crystal; space group; case; functional; remark; result
Y3CoZn2; P4/mmm; -; HSE06; without LO-TO splitting; highest phonon wavenumber at q = 0 (without LO–TO splitting) 170 cm^-1
W2Mo; Cmmm; -; vdW-DF-cx; -; theoretical energy gap 0.00 eV
AlVO4; F-43m; at p = 1.5 GPa; HSE12s; -; theoretical smallest direct gap 5.588 eV
Pb2MgSSe2; Imm2; uniaxial strain ∥ [100]: -0.75%; r2SCAN; -; average volume per atom 25.5 Å3/atom
ordered PbZn1.5Cd0.5O3; C2; -; GW (G0W0@PBEsol); -; theoretical energy gap 2.15 eV
Zr6PtSb2; P-62m; -; rev-vdW-DF2; -; electronic DOS in a window of about ±0.2 eV centered on the Fermi energy 0.701 states/eV per atom
Zn2Sc3InO8; R-3m; cell parameters taken from Zn2Al3InO8; r²SCAN+D3(BJ)-ATM; -; ε(0) 10.9
ordered WAl0.5Ga0.5S4; Cm; -; r2SCAN; -; average volume per atom 19.2 Å3/atom